Computed values

Crystal, System, Method, Remark, Result
amorphous In-Ga oxide (In:Ga = 1:5), "In atom (bonded to 5 O; to 6 O without the defect; 3.08 Å from the defect) at interstitial H (charge +1; as a hydroxyl; nearest metals Ga at 2.3 Å, Ga at 2.4 Å, Ga at 2.5 Å, In at 3.1 Å and In at 3.2 Å)", r²SCAN, "such values missed their lab check, which had only other elements; a learned potential made the glass", ¹¹⁵In NQCC (C_Q) -355 MHz; EFG asymmetry parameter η 0.33
amorphous In-Ga oxide (In:Ga = 3:1), "In atom (bonded to 4 O; 3.72 Å from the defect) at interstitial H (charge -1; as H on metal; nearest metals In at 1.9 Å, In at 2.0 Å, In at 3.2 Å, In at 3.4 Å and In at 3.5 Å)", HSE06 on r2SCAN geometries, "such values missed their lab check, which had only other elements; a learned potential made the glass; usually not the lowest form at this charge", ¹¹⁵In NQCC (C_Q) -367 MHz
amorphous phase of In-Ga-Zn-O with 10:1:1 cation stoichiometry, "In atom (with a share of the trapped electrons; neighbours O at 2.18, 2.22, 2.24, 2.30 and 2.63 Å; nearest metal In at 3.15 Å; 1.86 Å from the defect) at an O vacancy (charge 0; the missing O was bonded to 2 In and 1 Zn; nearest metals In at 1.7 Å, In at 1.9 Å, Zn at 2.1 Å, In at 3.4 Å and In at 3.5 Å)", LAK on r2SCAN geometries, "such values missed their lab check, which had only other elements; a learned potential made the glass; it may ionize in a larger cell", ¹¹⁵In NQCC (C_Q) -110 MHz; EFG asymmetry parameter η 0.64
amorphous In2O3, "In atom (bonded to 5 O; 3.79 Å from the defect) at interstitial H (charge -1; as H on metal; nearest metals In at 1.9 Å, In at 2.0 Å, In at 2.8 Å, In at 2.8 Å and In at 3.3 Å)", r²SCAN, "such values missed their lab check, which had only other elements; a learned potential made the glass; usually not the lowest form at this charge", ¹¹⁵In NQCC (C_Q) 159 MHz; EFG asymmetry parameter η 0.63
a-InGaZnO4, "In atom (neighbours O at 2.14, 2.16, 2.19, 2.20 and 2.20 Å; H at 1.92 Å; nearest metal In at 3.12 Å; 1.92 Å from the defect) at an O vacancy holding one H (charge -1; as H on metal; the missing O was bonded to 3 In and 1 Ga; nearest metals In at 2.1 Å, In at 2.3 Å, Ga at 2.4 Å, In at 2.6 Å and Ga at 3.7 Å)", HSE06 on r2SCAN geometries, "such values missed their lab check, which had only other elements; a learned potential made the glass; metals trap two of the electrons, and in HSE06 such forms are almost never as stable as charge +1", ¹¹⁵In NQCC (C_Q) 97 MHz; EFG asymmetry parameter η 0.64
amorphous phase of In-Ga-Zn-O with 1:1:4 cation stoichiometry, "In atom (bonded to 5 O; 3.75 Å from the defect) at an O vacancy holding one H (charge +1; as H on metal; the missing O was bonded to 4 Zn; nearest metals Zn at 2.1 Å, Zn at 2.3 Å, Zn at 2.4 Å, Zn at 2.6 Å and Zn at 3.3 Å)", r²SCAN, "such values missed their lab check, which had only other elements; a learned potential made the glass; includes a lasting rearrangement of the glass", ¹¹⁵In NQCC (C_Q) -213 MHz; EFG asymmetry parameter η 0.79
amorphous In-Ga-Zn oxide (In:Ga:Zn = 1:2:1), "In atom (with a share of the trapped electrons; neighbours O at 2.12, 2.12, 2.17 and 2.31 Å; nearest metal Ga at 2.56 Å; 1.72 Å from the defect) at an O vacancy (charge 0; the missing O was bonded to 1 In, 2 Ga and 1 Zn; nearest metals Ga at 1.6 Å, In at 1.7 Å, Ga at 2.1 Å, Zn at 2.5 Å and Zn at 3.6 Å)", r²SCAN, "such values missed their lab check, which had only other elements; a learned potential made the glass", ¹¹⁵In NQCC (C_Q) -213 MHz; EFG asymmetry parameter η 0.84
amorphous phase of In-Ga-Zn-O with 2:1:1 cation stoichiometry, "In atom (bonded to 5 O and 1 H; to 5 O without the defect; 1.78 Å from the defect) at an O vacancy holding one H (charge -1; as H on metal; the missing O was bonded to 1 In, 1 Ga and 2 Zn; nearest metals In at 1.8 Å, Zn at 2.0 Å, Zn at 2.3 Å, Ga at 2.7 Å and Ga at 3.5 Å)", HSE06 on r2SCAN geometries, "such values missed their lab check, which had only other elements; a learned potential made the glass; it may ionize in a larger cell; metals trap two of the electrons, and in HSE06 such forms are almost never as stable as charge +1", ¹¹⁵In NQCC (C_Q) -317 MHz
amorphous phase of In-Ga-Zn-O with 3:1:2 cation stoichiometry, "In atom (bonded to 5 O; 2.63 Å from the defect) at an O vacancy (charge +2; the missing O was bonded to 2 In and 1 Zn; nearest metals Zn at 2.0 Å, In at 2.3 Å, In at 2.6 Å, Ga at 3.2 Å and Zn at 3.3 Å)", LAK on r2SCAN geometries, "such values missed their lab check, which had only other elements; a learned potential made the glass", ¹¹⁵In NQCC (C_Q) 338 MHz
non-crystalline In-Zn oxide of metal composition In:Zn = 2:1, "In atom (bonded to 5 O at 2.04 to 2.24 Å) (the higher in coupling of 2 such), defect-free, quenched sample 2", HSE06 on r2SCAN geometries, "such values missed their lab check, which had only other elements; a learned potential made the glass", ¹¹⁵In NQCC (C_Q) 189 MHz
amorphous phase of In-Ga-Zn-O with 4:2:3 cation stoichiometry, "In atom (bonded to 5 O; 3.95 Å from the defect) at an O vacancy (charge 0; the missing O was bonded to 1 In, 1 Ga and 1 Zn; nearest metals In at 1.4 Å, Zn at 1.9 Å, Zn at 2.7 Å, Ga at 3.1 Å and In at 3.4 Å)", HSE06 on r2SCAN geometries, "such values missed their lab check, which had only other elements; a learned potential made the glass", ¹¹⁵In NQCC (C_Q) 156 MHz
amorphous In-Ga oxide (In:Ga = 1:1), "In atom (bonded to 5 O; 2.92 Å from the defect) at an O vacancy (charge 0; the missing O was bonded to 1 In and 2 Ga; nearest metals Ga at 1.7 Å, Ga at 1.7 Å, In at 2.5 Å, In at 2.9 Å and Ga at 3.2 Å)", r²SCAN, "such values missed their lab check, which had only other elements; a learned potential made the glass", ¹¹⁵In NQCC (C_Q) -216 MHz; EFG asymmetry parameter η 0.23